{"compound": "Ca3Al2Hf2SiO12", "space_group": "I4_1/acd", "method": "r2SCAN", "computed bandgap energy [eV]": 5.22}
{"compound": "TcSi15N32", "space_group": "R-3", "method": "r2SCAN", "computed bandgap energy [eV]": 1.69}
{"compound": "Na2LiTlP2O7", "space_group": "C222_1", "method": "HSE06", "computed bandgap energy [eV]": 5.34}
{"compound": "Bi2In4S9", "space_group": "P2_1/m", "method": "HSE06+D3", "computed bandgap energy [eV]": 2.53}
{"compound": "tin(IV) oxide (SnO2)", "space_group": "P321", "method": "HSE06", "computed bandgap energy [eV]": 2.89, "experiment": "SnO2 (P42/mnm): band gap 3.6 eV (n-type)"}
{"compound": "ZnH2", "space_group": "I-42d", "method": "GW (G₀W₀@r2SCAN)", "computed bandgap energy [eV]": 5.56}
{"compound": "beryllium silicon nitride (BeSiN2)", "space_group": "Pca2_1", "method": "r2SCAN", "computed bandgap energy [eV]": 6.03}
{"compound": "Ge3I4Br2", "space_group": "C2/m", "method": "HSE06", "computed bandgap energy [eV]": 2.56}